Computed values

With transition-state theory on PBE0-D3(BJ), we obtain for the gas-phase reaction SiH3(NsBu2) + NH3 → SiH2(NH2)(NsBu2) + H2 (remark: not checked against measurements; the barrier from the reactants' complex may be much higher) a log10(k′/s⁻¹), with k′ the pseudo-first-order rate constant at 100 Pa co-reactant and 200 °C of -13.7, a log10(k′/s⁻¹), with k′ the pseudo-first-order rate constant at 100 Pa co-reactant and 300 °C of -11.0 and a log10(k′/s⁻¹), with k′ the pseudo-first-order rate constant at 100 Pa co-reactant and 400 °C of -9.1. Calculations on the gas-phase reaction SiH2Br2 + NH3 → SiHBr2(NH2) + H2 with transition-state theory on ωB97M-V//PBE0-D3(BJ) (remark: not checked against measurements; the barrier from the reactants' complex may be much higher) yield a log10(k′/s⁻¹), with k′ the pseudo-first-order rate constant at 100 Pa co-reactant and 200 °C of -13.4, a log10(k′/s⁻¹), with k′ the pseudo-first-order rate constant at 100 Pa co-reactant and 300 °C of -10.6 and a log10(k′/s⁻¹), with k′ the pseudo-first-order rate constant at 100 Pa co-reactant and 400 °C of -8.5. Calculations on the gas-phase reaction Si(OiPr)4 + HF → SiF(OiPr)3 + iPrOH with transition-state theory on r2SCAN-D4//PBE0-D3(BJ) (remark: not checked against measurements; the barrier from the reactants' complex may be much higher) yield a log10(k′/s⁻¹), with k′ the pseudo-first-order rate constant at 100 Pa co-reactant and 200 °C of -2.2, a log10(k′/s⁻¹), with k′ the pseudo-first-order rate constant at 100 Pa co-reactant and 300 °C of -1.4 and a log10(k′/s⁻¹), with k′ the pseudo-first-order rate constant at 100 Pa co-reactant and 400 °C of -0.8. Calculations on the gas-phase reaction Al(NEtMe)3 + H2O → Al(NEtMe)2(OH) + HNEtMe with transition-state theory on CCSD(T)//PBE0-D3(BJ) (remark: not checked against measurements; the reactants first form a complex; the barrier from the reactants' complex may be much higher) yield a log10(k′/s⁻¹), with k′ the pseudo-first-order rate constant at 100 Pa co-reactant and 200 °C of 6.6, a log10(k′/s⁻¹), with k′ the pseudo-first-order rate constant at 100 Pa co-reactant and 300 °C of 5.7 and a log10(k′/s⁻¹), with k′ the pseudo-first-order rate constant at 100 Pa co-reactant and 400 °C of 5.1. Calculations on the gas-phase reaction V(NEtMe)4 + HF → VF(NEtMe)3 + HNEtMe with transition-state theory on PBE0-D3(BJ) (remark: not checked against measurements; the reactants first form a complex; the barrier from the reactants' complex may be much higher) yield a log10(k′/s⁻¹), with k′ the pseudo-first-order rate constant at 100 Pa co-reactant and 200 °C of 5.4, a log10(k′/s⁻¹), with k′ the pseudo-first-order rate constant at 100 Pa co-reactant and 300 °C of 4.7 and a log10(k′/s⁻¹), with k′ the pseudo-first-order rate constant at 100 Pa co-reactant and 400 °C of 4.3. Calculations on the gas-phase reaction TeBr2 + H2O → TeBr(OH) + HBr with transition-state theory on r2SCAN-D4//PBE0-D3(BJ) (remark: not checked against measurements; the saddle lies below the separated products; the barrier from the reactants' complex may be much higher) yield a log10(k′/s⁻¹), with k′ the pseudo-first-order rate constant at 100 Pa co-reactant and 200 °C of -3.5, a log10(k′/s⁻¹), with k′ the pseudo-first-order rate constant at 100 Pa co-reactant and 300 °C of -2.5 and a log10(k′/s⁻¹), with k′ the pseudo-first-order rate constant at 100 Pa co-reactant and 400 °C of -1.7. With transition-state theory on PBE0-D3(BJ), we obtain for the gas-phase reaction MoOF4 + H2 → Mo(O)HF3 + HF (remark: not checked against measurements) a log10(k′/s⁻¹), with k′ the pseudo-first-order rate constant at 100 Pa co-reactant and 200 °C of -13.0, a log10(k′/s⁻¹), with k′ the pseudo-first-order rate constant at 100 Pa co-reactant and 300 °C of -10.0 and a log10(k′/s⁻¹), with k′ the pseudo-first-order rate constant at 100 Pa co-reactant and 400 °C of -7.9. Calculations on the gas-phase reaction MoO2Cl2 + HF → MoO2FCl + HCl with transition-state theory on ωB97M(2)//PBE0-D3(BJ) (remark: not checked against measurements; the barrier from the reactants' complex may be much higher) yield a log10(k′/s⁻¹), with k′ the pseudo-first-order rate constant at 100 Pa co-reactant and 200 °C of -1.9, a log10(k′/s⁻¹), with k′ the pseudo-first-order rate constant at 100 Pa co-reactant and 300 °C of -1.1 and a log10(k′/s⁻¹), with k′ the pseudo-first-order rate constant at 100 Pa co-reactant and 400 °C of -0.5. With transition-state theory on PBE0-D3(BJ), we obtain for the gas-phase reaction Rh(iPr-amd)3 + NH3 → Rh(NH2)(iPr-amd)2 + HiPr-amd (iPr-amd: N,N'-diisopropylacetamidinato) (remark: not checked against measurements; the saddle lies below the separated products; the barrier from the reactants' complex may be much higher) a log10(k′/s⁻¹), with k′ the pseudo-first-order rate constant at 100 Pa co-reactant and 200 °C of -2.7, a log10(k′/s⁻¹), with k′ the pseudo-first-order rate constant at 100 Pa co-reactant and 300 °C of -0.2 and a log10(k′/s⁻¹), with k′ the pseudo-first-order rate constant at 100 Pa co-reactant and 400 °C of 1.0. With transition-state theory on ωB97M-V//PBE0-D3(BJ), we obtain for the gas-phase reaction BBr3 + H2S → BBr2(SH) + HBr (remark: not checked against measurements; the barrier from the reactants' complex may be much higher) a log10(k′/s⁻¹), with k′ the pseudo-first-order rate constant at 100 Pa co-reactant and 200 °C of -5.6, a log10(k′/s⁻¹), with k′ the pseudo-first-order rate constant at 100 Pa co-reactant and 300 °C of -4.1 and a log10(k′/s⁻¹), with k′ the pseudo-first-order rate constant at 100 Pa co-reactant and 400 °C of -3.0. Calculations on the gas-phase reaction Ti(NEt2)4 + H2 → TiH(NEt2)3 + HNEt2 with transition-state theory on r2SCAN-D4//PBE0-D3(BJ) (remark: not checked against measurements) yield a log10(k′/s⁻¹), with k′ the pseudo-first-order rate constant at 100 Pa co-reactant and 200 °C of -8.6, a log10(k′/s⁻¹), with k′ the pseudo-first-order rate constant at 100 Pa co-reactant and 300 °C of -6.6 and a log10(k′/s⁻¹), with k′ the pseudo-first-order rate constant at 100 Pa co-reactant and 400 °C of -5.1. Calculations on the gas-phase reaction MoI4 + NH3 → MoI3(NH2) + HI with transition-state theory on r2SCAN-D4//PBE0-D3(BJ) (remark: not checked against measurements; the saddle lies below the separated products; the barrier from the reactants' complex may be much higher) yield a log10(k′/s⁻¹), with k′ the pseudo-first-order rate constant at 100 Pa co-reactant and 200 °C of -3.1, a log10(k′/s⁻¹), with k′ the pseudo-first-order rate constant at 100 Pa co-reactant and 300 °C of -2.0 and a log10(k′/s⁻¹), with k′ the pseudo-first-order rate constant at 100 Pa co-reactant and 400 °C of -1.1. Calculations on the gas-phase reaction Ge(NEt2)4 + H2O → Ge(NEt2)3(OH) + HNEt2 with transition-state theory on PBE0-D3(BJ) (remark: not checked against measurements; the barrier from the reactants' complex may be much higher) yield a log10(k′/s⁻¹), with k′ the pseudo-first-order rate constant at 100 Pa co-reactant and 200 °C of -7.5, a log10(k′/s⁻¹), with k′ the pseudo-first-order rate constant at 100 Pa co-reactant and 300 °C of -5.9 and a log10(k′/s⁻¹), with k′ the pseudo-first-order rate constant at 100 Pa co-reactant and 400 °C of -4.8. With transition-state theory on CCSD(T)//PBE0-D3(BJ), we obtain for the gas-phase reaction Ti(OMe)4 + SiH4 → TiH(OMe)3 + SiH3(OMe) (remark: not checked against measurements; the saddle lies below the separated products; a lower saddle may have been missed) a log10(k′/s⁻¹), with k′ the pseudo-first-order rate constant at 100 Pa co-reactant and 200 °C of -3.3, a log10(k′/s⁻¹), with k′ the pseudo-first-order rate constant at 100 Pa co-reactant and 300 °C of -2.4 and a log10(k′/s⁻¹), with k′ the pseudo-first-order rate constant at 100 Pa co-reactant and 400 °C of -1.7. Calculations on the gas-phase reaction Ge(dmap)2 + H2O → Ge(OH)(dmap) + Hdmap (dmap: 1-dimethylamino-2-propoxo) with transition-state theory on ωB97M-V//PBE0-D3(BJ) (remark: not checked against measurements; the barrier from the reactants' complex may be much higher) yield a log10(k′/s⁻¹), with k′ the pseudo-first-order rate constant at 100 Pa co-reactant and 200 °C of -4.2, a log10(k′/s⁻¹), with k′ the pseudo-first-order rate constant at 100 Pa co-reactant and 300 °C of -3.1 and a log10(k′/s⁻¹), with k′ the pseudo-first-order rate constant at 100 Pa co-reactant and 400 °C of -2.3. With transition-state theory on ωB97M-V//PBE0-D3(BJ), we obtain for the gas-phase reaction Cr(acac)3 + NH3 → Cr(NH2)(acac)2 + Hacac (acac: acetylacetonato) (remark: not checked against measurements; the saddle lies below the separated products; the barrier from the reactants' complex may be much higher) a log10(k′/s⁻¹), with k′ the pseudo-first-order rate constant at 100 Pa co-reactant and 200 °C of -11.5, a log10(k′/s⁻¹), with k′ the pseudo-first-order rate constant at 100 Pa co-reactant and 300 °C of -8.9 and a log10(k′/s⁻¹), with k′ the pseudo-first-order rate constant at 100 Pa co-reactant and 400 °C of -7.1. Calculations on the gas-phase reaction VOCl3 + H2O → VOCl2(OH) + HCl with transition-state theory on ωB97M-V//PBE0-D3(BJ) (remark: not checked against measurements; the barrier from the reactants' complex may be much higher) yield a log10(k′/s⁻¹), with k′ the pseudo-first-order rate constant at 100 Pa co-reactant and 200 °C of -3.9, a log10(k′/s⁻¹), with k′ the pseudo-first-order rate constant at 100 Pa co-reactant and 300 °C of -2.7 and a log10(k′/s⁻¹), with k′ the pseudo-first-order rate constant at 100 Pa co-reactant and 400 °C of -1.8. Calculations on the gas-phase reaction TiBr4 + H2O → TiBr3(OH) + HBr with transition-state theory on ωB97M-V//PBE0-D3(BJ) (remark: not checked against measurements; the barrier from the reactants' complex may be much higher) yield a log10(k′/s⁻¹), with k′ the pseudo-first-order rate constant at 100 Pa co-reactant and 200 °C of -1.4, a log10(k′/s⁻¹), with k′ the pseudo-first-order rate constant at 100 Pa co-reactant and 300 °C of -0.5 and a log10(k′/s⁻¹), with k′ the pseudo-first-order rate constant at 100 Pa co-reactant and 400 °C of 0.1. Calculations on the gas-phase reaction TiBr4 + H2S → TiBr3(SH) + HBr with transition-state theory on r2SCAN-D4//PBE0-D3(BJ) (remark: not checked against measurements; the barrier from the reactants' complex may be much higher) yield a log10(k′/s⁻¹), with k′ the pseudo-first-order rate constant at 100 Pa co-reactant and 200 °C of -5.0, a log10(k′/s⁻¹), with k′ the pseudo-first-order rate constant at 100 Pa co-reactant and 300 °C of -3.5 and a log10(k′/s⁻¹), with k′ the pseudo-first-order rate constant at 100 Pa co-reactant and 400 °C of -2.5. With transition-state theory on PBE0-D3(BJ), we obtain for the gas-phase reaction BH3 + H2S → BH2(SH) + H2 (remark: not checked against measurements; the barrier from the reactants' complex may be much higher) a log10(k′/s⁻¹), with k′ the pseudo-first-order rate constant at 100 Pa co-reactant and 200 °C of 4.7, a log10(k′/s⁻¹), with k′ the pseudo-first-order rate constant at 100 Pa co-reactant and 300 °C of 4.5 and a log10(k′/s⁻¹), with k′ the pseudo-first-order rate constant at 100 Pa co-reactant and 400 °C of 4.3. With transition-state theory on PBE0-D3(BJ), we obtain for the gas-phase reaction WCl5 + H2 → WHCl4 + HCl (remark: not checked against measurements; spin-orbit coupling is treated only roughly) a log10(k′/s⁻¹), with k′ the pseudo-first-order rate constant at 100 Pa co-reactant and 200 °C of -6.7, a log10(k′/s⁻¹), with k′ the pseudo-first-order rate constant at 100 Pa co-reactant and 300 °C of -4.8 and a log10(k′/s⁻¹), with k′ the pseudo-first-order rate constant at 100 Pa co-reactant and 400 °C of -3.5. With transition-state theory on PBE0-D3(BJ), we obtain for the gas-phase reaction Ir(acac)(CO)2 + H2 → IrH(CO)2 + Hacac (acac: acetylacetonato) (remark: not checked against measurements; the saddle lies below the separated products; oxidative addition wasn't searched) a log10(k′/s⁻¹), with k′ the pseudo-first-order rate constant at 100 Pa co-reactant and 200 °C of -8.8, a log10(k′/s⁻¹), with k′ the pseudo-first-order rate constant at 100 Pa co-reactant and 300 °C of -6.4 and a log10(k′/s⁻¹), with k′ the pseudo-first-order rate constant at 100 Pa co-reactant and 400 °C of -4.8. Calculations on the gas-phase reaction SnMe4 + H2S → SnMe3(SH) + CH4 with transition-state theory on ωB97M-V//PBE0-D3(BJ) (remark: not checked against measurements; the barrier from the reactants' complex may be much higher) yield a log10(k′/s⁻¹), with k′ the pseudo-first-order rate constant at 100 Pa co-reactant and 200 °C of -13.7, a log10(k′/s⁻¹), with k′ the pseudo-first-order rate constant at 100 Pa co-reactant and 300 °C of -10.6 and a log10(k′/s⁻¹), with k′ the pseudo-first-order rate constant at 100 Pa co-reactant and 400 °C of -8.5. With transition-state theory on r2SCAN-D4//PBE0-D3(BJ), we obtain for the gas-phase reaction SiH3(NSi2H6) + HF → SiH3F + disilazane (NSi2H6: disilylamido) (remark: not checked against measurements; the barrier from the reactants' complex may be much higher) a log10(k′/s⁻¹), with k′ the pseudo-first-order rate constant at 100 Pa co-reactant and 200 °C of -2.5, a log10(k′/s⁻¹), with k′ the pseudo-first-order rate constant at 100 Pa co-reactant and 300 °C of -1.5 and a log10(k′/s⁻¹), with k′ the pseudo-first-order rate constant at 100 Pa co-reactant and 400 °C of -0.9.